| formula | symmetry | case | method | result |
|---|---|---|---|---|
| CuNiFeF6 | P42nm | at 300 K | r2SCAN+U | 100 × F_cubic/F_harmonic at classical thermal displacements 22; 100 × τ_4ph⁻¹/τ_total⁻¹ for heat-carrying modes 14; off-diagonal contribution to lattice thermal conductivity in percent 19 |
| zinc-blende HgS | - | - | r2SCAN+rVV10 | mean on-site interatomic force constant (IFC) for Hg 67 N/m; mean on-site interatomic force constant (IFC) for S 113 N/m |